DFT results

r2SCAN + SOC predicts that TaO2 (space group I41/a) (remark: The undoped crystal's own electrons and holes change the coefficient by 10 μV/K or more up to 10¹⁹ per cm³ at 600 K and up to 10²⁰ at 900 K, and the second set's often at heavier doping and lower temperature too. Those values, of which some even have their sign reversed, hang on the gap, and on giving electrons and holes the same relaxation time. r2SCAN usually makes a gap too narrow. HSE06 gives these bands a gap of 1.32 eV; The holes are so heavy that they may hop rather than move in bands, which the calculation assumes) has an intrinsic a-axis conductivity normalised by the relaxation time τ at 300 K of 1.1e-05 ×10¹⁸ per Ω m s, an intrinsic a-axis conductivity normalised by the relaxation time τ at 600 K of 0.021 ×10¹⁸ per Ω m s, an intrinsic a-axis conductivity normalised by the relaxation time τ at 900 K of 0.31 ×10¹⁸ per Ω m s and a σ_cc/τ at zero doping and T = 300 K of 1.7e-05 ×10¹⁸ per Ω m s.
r2SCAN + SOC gives Ti5Co6Ni (space group Immm) a magnetocrystalline anisotropy constant of 0.038 MJ/m³, a magneto-crystalline anisotropy energy E_MCA of 0.0052 meV per magnetic atom, a μ₀H_K of 0.23 T, a dimensionless magnetic hardness (κ) of 0.52 and an upper bound on (BH)_max of 36 kJ/m³.
r²SCAN predicts that the 197Au Mössbauer spectrum of AuGeP2 (space group I-42d) has an electric quadrupole splitting at the gold nucleus of 0.85 mm/s, a principal EFG component V_zz at the Au site of 8.04 ×10²¹ V/m² and a (V_xx − V_yy)/V_zz at the Au site of 0.00.
r²SCAN predicts that Cu2Ir3Sr (space group P6/mmm) has a principal EFG component V_zz at the Ir site of -21.0 ×10²¹ V/m² and a (V_xx − V_yy)/V_zz at the Ir site of 0.22.
r²SCAN predicts that Gd2OsIrP2O2 (space group P-4m2) has a principal EFG component V_zz at the Os site of 12.4 ×10²¹ V/m² and a (V_xx − V_yy)/V_zz at the Os site of 0.00.
HSE06 + SOC predicts that holes in Ge4SiS6 (space group Cc) has a Seebeck coefficient S at T = 300 K and doping concentration 1e+21 cm⁻³ of 53 μV/K.
r2SCAN+rVV10 gives I4_1md niobium phosphide (001) deposited on I4/m digallium pentatelluride (101) (remark: this method failed a lab check: work of separation) an ideal work of separation of 1.79 J/m².
r2SCAN+rVV10 with HSE06 band edges predicts that the tantalum disulfide–1L-Bi2Se3 interface (remark: this method failed a lab check: a barrier's change between two contacts, against spectra) has a barrier height Φ_Bn of 0.364 eV and a barrier height Φ_Bp of 0.408 eV.
r²SCAN gives the 197Au Mössbauer spectrum of YSc2AuN (space group P4/mmm) an electric quadrupole splitting at the gold nucleus of -1.24 mm/s, a principal EFG component V_zz at the Au site of -11.7 ×10²¹ V/m² and a (V_xx − V_yy)/V_zz at the Au site of 0.00.
r2SCAN shifted to the HSE06 gap predicts that V2Li2SeS3 (space group P3m1) has a real part of the refractive index at 589 nm with the electric field perpendicular to c of 2.96 and a n_c(589 nm) of 2.90.
r2SCAN with HSE06 band edges predicts that C substituting for O in anatase titania (space group I4_1/amd) (remark: further charges may be stable) has a (2-/4+) thermodynamic transition level below the conduction band edge of 0.54 eV.
r2SCAN + SOC gives holes in β-gallium(II) selenide (space group P6_3/mmc) a Seebeck coefficient S at T = 600 K and doping concentration 1e+21 cm⁻³ of 43 μV/K.
r2SCAN+rVV10 predicts that C2/m Ni3Sn4 (100) deposited on Pbcm thallium fluoride (100) (remark: this method failed a lab check: work of separation) has an ideal work of separation of 0.32 J/m².
r²SCAN gives Ti5Rh3 (space group P4/mmm) an electron count per formula unit in the interstitial region of 0.41.
r²SCAN gives AlMn5V4 (space group P4/mmm) a hull distance of 26 meV atom⁻¹.
r2SCAN+rVV10 predicts that BaSrNiIr (space group R3m) has a resistivity–mean free path product along the worst axis of 83.9 ×10⁻¹⁶ Ω m².
In experiments on Na (Im-3m), the bulk modulus is 6.4 GPa (298 K). vdW-DF-cx predicts that Na (sodium) (space group Im-3m) has a bulk modulus of 7 GPa.
r²SCAN gives RhFe2Zr3 (space group P4/mmm) a universal anisotropy index (5G_V/G_R + K_V/K_R − 6) of 0.40.
HSE06 + SOC predicts that InPt2Ti2Sb (space group I-42d) has an intrinsic S at 600 K of -42 μV/K and an intrinsic S at 900 K of -53 μV/K.
r2SCAN+rVV10 predicts that P4_12_12 silica (100) deposited on F-43m cadmium selenide (110) has a closest atomic contact across the interface of 2.28 angstrom and an interface dipole Δ of 1.26 eV.
r2SCAN+rVV10 with HSE06 band edges predicts that Cmc2_1 bismuth metasilicate (100)/P-4m2 AlGaAs2 (112) [zincblende (110)] (remark: this method missed its lab check) has a conduction band offset (film relative to the substrate) of -0.62 eV.
r2SCAN + SOC predicts that TiNbPd6 (space group P4/mmm) has a magnetocrystalline anisotropy constant of 0.31 MJ/m³ and a magneto-crystalline anisotropy energy E_MCA of 0.12 meV per magnetic atom.
r²SCAN gives the 193Ir Mössbauer spectrum of IrCa (space group P6_3/mmc) an electric quadrupole splitting at the iridium nucleus of 3.21 mm/s, a principal EFG component V_zz at the Ir site of 20.8 ×10²¹ V/m² and a (V_xx − V_yy)/V_zz at the Ir site of 0.00.
r²SCAN predicts that RuMnCrSi (space group I-4m2) has a N(E_F) of 0.44 per eV per atom.